| formula | case | method | remark | C_Q(¹¹⁵In) [MHz] | EFG tensor asymmetry |
|---|---|---|---|---|---|
| amorphous phase of In-Ga-Zn-O with 2:3:1 cation stoichiometry | In atom (bonded to 5 O at 2.07 to 2.18 Å), defect-free, quenched sample 7 | DFT (r2SCAN) | such values missed their lab check, which had only other elements; a learned potential made the glass | -130 | 0.75 |
| non-crystalline In-Ga oxide of metal composition In:Ga = 2:1 | In atom (bonded to 6 O; 3.40 Å from the defect) at an O vacancy (charge 0; the missing O was bonded to 2 In and 1 Ga; nearest metals Ga at 1.5 Å, In at 1.9 Å, In at 2.4 Å, In at 3.2 Å and Ga at 3.3 Å) | DFT (r2SCAN) | such values missed their lab check, which had only other elements; a learned potential made the glass; the sign means little, as η is near 1 | -154 | 0.94 |